crystal & space group & theory & magnetic moment per atom [μB per atom] \\
\hline
Ag$_2$Se & I4/m, No. 87 & r2SCAN & 0.00 \\